Calculated properties

| crystal | space group | system | theory | remark | result |
|---|---|---|---|---|---|
| orthorhombic Al$_4$As$_3$Sb | Pmm2 | - | DFT (PBEsol) | doubtful | static dielectric constant 12.2 |
| tetragonal AlN (aluminum nitride) | P4$_2$/mnm | +3% uniaxial strain along [110] | MEAM (force field) | - | energy relative to the unstrained cell 4.881 meV/atom; uniaxial stress, positive in tension 4.744 GPa |